DFT results

When ordered Sn0.5Ge0.5O2 (#109) is calculated with MACE-MPA-0 (machine-learned potential), the energy of mixing from GeO2 and SnO2 in the P42/mnm structure is 41.70 meV/atom.
We ran r2SCAN+D3(BJ) on ordered Sn0.25Ge0.75O2 (#71) (remark: doubtful: it includes the strain energy of another functional's geometry) and found that its energy of mixing from GeO2 and SnO2 in the P42/mnm structure is 42.32 meV/atom.